DFT results

Formula & Symmetry & Case & Functional & Lattice parameter along the a axis [Å] & Lattice constant c [Å] & Crystal density [g/cm³] & Mean nearest-neighbor separation [Å] & d$_{min}$(C–first shell) [Å] & Distance from C to its farthest first-shell neighbor [Å] \\
\hline
TaNbCN & P$\bar{6}$ & +2% strain applied along the [0001] axis & PBE & 5.257 & 6.044 & 10.33 & 2.111 & 2.112 & 2.186 \\